[r²SCAN] Nb1 O33 Ta12(110) surface in C2, #5, top layer a half layer of O, then 2 O and Ta: work function = 7.14 eV
[r²SCAN] Cr1 P1 Ta1(001) surface in Pnma, #62, top layer Cr, then P: isotropic surface stress f (tensile positive) = 2.4 N/m
[r²SCAN] As2 Ca1 Ru2(101) surface in I4/mmm, #139, top layer a half layer of Ca, then Ru: isotropic surface stress f (tensile positive) = 0.3 N/m
[r²SCAN+rVV10 with HSE06 band edges] Ag1 Ca1 La1 Te3 in P2_1/m, #11, nitrogen at the tellurium position, Wyckoff 2e, x = 0.58, y = 0.25, z = 0.34 (remark: further charges may be stable): (1+/1−) transition level above the valence band = 0.11 eV, (1+/1−) transition level below the conduction band = 1.14 eV